Simulation summary

Within r2SCAN, a defect pair of P incorporated on the N sublattice and Mn incorporated on the Ga sublattice (P_{N}–Mn_{Ga}) in α-GaN (charge +2, C3v symmetry, atom: the defect's P, with 1 Mn and 3 Ga as neighbours) is found to have an Einstein wavenumber ν̃_E in the stiffest direction with the remaining atoms held fixed of 414 cm^-1, an Einstein wavenumber along the intermediate principal axis (all other atoms fixed) of 385 cm^-1 and a single-atom vibrational frequency in the softest direction with all other atoms frozen of 384 cm^-1.